First-principles data

| compound | symmetry | case | theory | remark | highest zone-center phonon frequency [cm-1] |
|---|---|---|---|---|---|
| AlMoNbTi | #99 | applied [001]–[110] shear of +1.8% | SevenNet-0 (machine-learned potential) | without LO-TO splitting | 258 |